Neutral Fe_Pt (next to 6 Fe, 2 Ni and 4 Pt) in Fe5Pt6Ni (No. 65) (36 atoms per supercell, pure elements as reference) was studied in DFT (PBEsol), where its E_f equals 0.58 eV.
Neutral V_Mg (next to 12 Mg) in Mg14CuAl (No. 187) (48 atoms per supercell, pure elements as reference) was studied in PET-OMat-S (machine-learned potential), where its E_f equals 0.64 eV.
Within PET-OMat-S (machine-learned potential), neutral V_Se (4-fold site) in YSnSe2O (No. 129) (30 atoms per supercell, pure elements as reference) (remark: doubtful: it includes the strain energy of another functional's geometry) is found to have an E_f of 0.98 eV.
Neutral V_Rb (17-fold site) in Rb2ZnAsH (No. 11) (30 atoms per supercell, pure elements as reference) was studied in DFT (PBEsol), where its E_f equals 2.11 eV.
Within r2SCAN meta-GGA, neutral V_Si (site 5 of 7) in Sn5Si7 (No. 25) (tin-rich, 24 atoms/cell) is found to have an E_f of 2.65 eV.
Within HSE06 hybrid DFT, neutral V_Al (4-fold site) in Hf2TiRh2NiAl3 (No. 38) (27 atoms per supercell, pure elements as reference) (remark: doubtful: it includes the strain energy of another functional's geometry) is found to have an E_f of 3.31 eV.
Neutral Hf_Co in Co2HfCSi (No. 63) (30 atoms per supercell, pure elements as reference) was studied in r2SCAN+rVV10, where its E_f equals 1.92 eV.
Within r2SCAN meta-GGA, neutral N_i in Hf4GeC2Bi (No. 187) (32 atoms per supercell, pure elements as reference) (remark: doubtful) is found to have an E_f of -0.72 eV.
Within PET-OMAD-S (machine-learned potential), neutral H_i in Zr7C2N5 (No. 2) (28 atoms per supercell, pure elements as reference) is found to have an E_f of 1.07 eV.
Within DFT (PBEsol), a neutral Au vacancy in Pd2AuAgSn4 (P-3m1) (32-atom cell, from the pure elements) is found to have an E_f of 1.09 eV.
Within DFT-LDA, neutral V_In (site 4 of 5) in In5AlN2As4 (No. 156) (36 atoms per supercell, pure elements as reference) (remark: doubtful: it includes the strain energy of another functional's geometry) is found to have an E_f of 1.94 eV.
Within TM, neutral V_Si (site 7 of 7) in Si7C3Ge4 (No. 8) (42 atoms per supercell, pure elements as reference) (remark: doubtful: it includes the strain energy of another functional's geometry) is found to have an E_f of 1.61 eV.
Neutral V_Hf in YHfSb (No. 129) (24 atoms per supercell, pure elements as reference) was studied in MS-B86bl (remark: doubtful: it includes the strain energy of another functional's geometry), where its E_f equals 1.57 eV.
Within r2SCAN meta-GGA, neutral V_S (next to 4 Cd) in Cd7ZnS2Se6 (No. 6) (32 atoms per supercell, pure elements as reference) is found to have an E_f of 2.97 eV.
Neutral F_i in Cd2HgZnS4 (No. 1) (32 atoms per supercell, pure elements as reference) was studied in AM05 (remark: doubtful: it includes the strain energy of another functional's geometry), where its E_f equals -1.45 eV.
Neutral N_i in Zr3Co2In3 (No. 157) (24 atoms per supercell, pure elements as reference) was studied in MACE-MPA-0 (machine-learned potential), where its E_f equals -1.87 eV.
Neutral V_Ru (14-fold site) in Ru3PtGa4 (No. 166) (32 atoms per supercell, pure elements as reference) was studied in DFT (PBEsol), where its E_f equals 0.71 eV.
Within SCAN+rVV10, neutral V_Se (site 3 of 5) in Hf4ZrSe5Te5 (No. 156) (45 atoms per supercell, pure elements as reference) (remark: doubtful: it includes the strain energy of another functional's geometry) is found to have an E_f of 3.55 eV.
Within PET-OMat-S (machine-learned potential), neutral Sb_i in NiAu2Sb6 (No. 162) (27 atoms per supercell, pure elements as reference) is found to have an E_f of 0.77 eV.
Within rVV10, a neutral Sb vacancy in LaCu2Sb2S2O4 (I4/mmm) (44-atom cell, from the pure elements) is found to have an E_f of 2.72 eV.
Within optPBE-vdW, neutral Pd_Sn in Pd2AuSn (No. 123) (32 atoms per supercell, pure elements as reference) (remark: doubtful: it includes the strain energy of another functional's geometry) is found to have an E_f of -0.02 eV.
A neutral Au vacancy (site 3 of 3) in Au5Ag6Cu (Immm) (36-atom cell, from the pure elements) was studied in PET-OMAD-S (machine-learned potential), where its E_f equals 1.18 eV.
Neutral V_Sc in MgScPd4Ga2 (No. 166) (32 atoms per supercell, pure elements as reference) was studied in PET-OMAD-S (machine-learned potential), where its E_f equals 2.57 eV.
Within r2SCAN meta-GGA, neutral V_Sr (5-fold site) in Sr3Ca2Al5Sn (No. 187) (33 atoms per supercell, pure elements as reference) is found to have an E_f of 2.41 eV.